Calculated properties

Q: What does PET-MAD-S 1.6 (machine-learned potential) give for NaYIr5Cu5 (Cmm2, no. 35)?
A: The bulk modulus K is 156 GPa.

Q: What does Stillinger-Weber (force field) give for a two-dimensional (2D) nanosheet of MoWTe4 (under an in-plane biaxial strain of -1.5%)?
A: The energy relative to the unstrained structure is 5.613 meV per atom and the mean normal membrane stress (tension positive) is -1.674 N/m.

Task: estimate the PBEsol result for MgCdSSe (Pmm2) (+0.5% uniaxial strain along [010]).
Answer: V/N 25.4 A^3/atom

Q: What does PBE give for Cd2SSe (P3m1, no. 156)?
A: The heat of formation is -0.63 eV/atom.

Task: estimate the PW91 result for Ge3SiO8 (P2/m, no. 10) (biaxially strained by +2.4% in the (010) plane).
Answer: hole effective mass (harmonic mean over directions) 1.383 mₑ

Q: What does HSE06 give for HfZr2GeO8 (Amm2, no. 38)?
A: The calculated VBM–CBM gap is 4.18 eV.

Q: What does r²SCAN give for Pt5InAs (P4/mmm, no. 123)?
A: The density of states within about 0.2 eV of the Fermi energy is 0.159 states/eV per atom.

Task: estimate the r²SCAN result for Mg2ZnHgSTe3 (Pmm2, no. 25) (biaxially strained by +0.5% in the (001) plane).
Answer: a 4.396 angstrom, lattice constant b 8.982 angstrom, lattice parameter c 6.060 angstrom, calculated density 5.062 g cm⁻³, mean nearest-neighbour (NN) spacing 2.598 angstrom and shortest Zn–neighbor distance in the first coordination shell 2.505 angstrom

Q: What does PET-OMAD-S (machine-learned potential) give for PbGe7 (P3m1, no. 156)?
A: The C44 is 23.61 GPa.

Task: estimate the vdW-DF-cx result for Sc4InYN6 (Cm, no. 8).
Answer: hole effective mass (harmonic mean over directions) 0.474 mₑ

Task: estimate the PW91 result for Sc2InGaO6 (R3, no. 146).
Answer: hole effective mass (harmonic mean over directions) 1.814 mₑ

Q: What does r²SCAN give for zirconium titanate (ZrTiO4) (Pmmm, no. 47) (uniaxial strain ε = +1% along [001])?
A: The longest Zr bond length in the first coordination shell is 2.115 angstrom and the mean transverse normal strain is -0.131 %.

Task: estimate the PBE result for CoPtGeSi (Pmm2, no. 25).
Answer: V/N 13.9 A^3/atom

Q: What does PBE give for Co3Ni3P2As4 (Cm, no. 8)?
A: The density of states within about 0.4 eV of the Fermi energy is 0.466 states/eV per atom.

Q: What does r²SCAN give for Sn3Si3N8 (Pm, no. 6) (biaxially strained by -1.2% in the (010) plane)?
A: The longest N bond length in the first coordination shell is 2.018 angstrom.

Q: What does BLYP+D3 give for Ga3AlN4 (P3m1, no. 156) (+1% biaxial (10-10) strain at constant perpendicular cell length)?
A: The hole effective mass (harmonic mean over directions) is 0.509 mₑ.